Computed values

| compound | symmetry | functional | remark | result |
|---|---|---|---|---|
| monoclinic NdKSiSe₄ | No. 4 | r²SCAN+rVV10 shifted to the HSE06 gap | 4f levels left out | onset of direct absorption at 1 per μm 3.22 eV; calculated onset above band gap 0.27 eV; onset of direct absorption at 10 per μm 3.69 eV; direct absorption at 589 nm 0.00 per μm; efficiency of an ideal solar cell 0.5 μm thick by direct absorption 2.6 % |
| orthorhombic Pd₃Cs₂Te₄ | No. 69 | HSE06 | - | calculated band gap 1.2 eV |
| tetragonal IrYbGe₃ | No. 107 | r2SCAN | - | width of hyperbolic range 0.00 eV; mean interband ε2 from 800 to 2500 nm 42 |
| orthorhombic In₅Rh₆Y | No. 65 | r2SCAN | - | permittivity at 633 nm (ε1) 3.5; permittivity at 633 nm (ε2) 18 |
| Co3CrN4 | I-42m | r2SCAN | - | quadrupole coupling size (N) 0.746 MHz; highest NQR line (N) 0.559 MHz |
| orthorhombic W₁₃Nb₃ | No. 38 | r2SCAN | - | interband ε2 (0.5 eV) 30; interband ε2 (0.75 eV) 21; interband ε2 (1 eV) 28; interband ε2 (1.25 eV) 32; interband ε2 (1.5 eV) 30; interband ε2 (2 eV) 24 |
| monoclinic HgCe₃K₃Se₈ | No. 12 | r²SCAN+rVV10 | - | plasma frequency 0.08 eV; rms Fermi velocity 0.08 ×10⁵ m/s; resistivity times mean free path 641 ×10⁻¹⁶ Ω m²; lowest plasma frequency 0.01 eV; highest plasma frequency 0.14 eV; resistivity times mean free path along best axis 226 ×10⁻¹⁶ Ω m² |
| hexagonal Ce₃LiSiS₇ | No. 173 | r2SCAN | - | distance to the next valence band of its spin 0.00 eV; distance to the valence top of the other spin 1.25 eV |
| C8H24Cl2CuN4O8 | P-1 | r²SCAN+rVV10 | - | mean Bader basin volume (N) 10.0 Å³; mean Bader basin volume (H) 5.6 Å³; mean Bader basin volume (Cu) 10.6 Å³; mean Bader basin volume (C) 8.1 Å³; mean Bader basin volume (O) 16.3 Å³; mean Bader basin volume (Cl) 5.4 Å³ |
| monoclinic Cu₂Si | No. 12 | r2SCAN | - | volume 12 Å³ per atom |
| tetragonal SnAu₂Cu₂ | No. 127 | r2SCAN | - | colour CIELAB (L*) 88; colour CIELAB (a*) 0.00; colour CIELAB (b*) 7; colour CIELAB (C*) 7 |
| tetragonal Ca₅TeSe₄ | No. 87 | r²SCAN+rVV10 | - | calculated least direct gap with spin-orbit coupling 2.62 eV |
| Ta2AuC | R-3m | r2SCAN | - | energy of formation -0.5 eV per atom |
| orthorhombic EuLiO₂ | No. 62 | r2SCAN | - | gap slope with pressure 2.2 meV/GPa; calculated gap slope with log volume -0.24 eV; calculated least direct gap slope with log volume -1.51 eV; log moment slope with log volume 0.11; hydrostatic bulk modulus 110 GPa |
| tetragonal Ir₂CeB₂C | No. 139 | r2SCAN | - | interband ε2 (0.5 eV) 66; interband ε2 (0.75 eV) 44; interband ε2 (1 eV) 36; interband ε2 (1.25 eV) 34; interband ε2 (1.5 eV) 31; interband ε2 (2 eV) 22 |
| orthorhombic AgNa₃H₄ | No. 31 | r²SCAN+SOC | - | valence spin splitting 0.00 meV; conduction spin splitting 16 meV |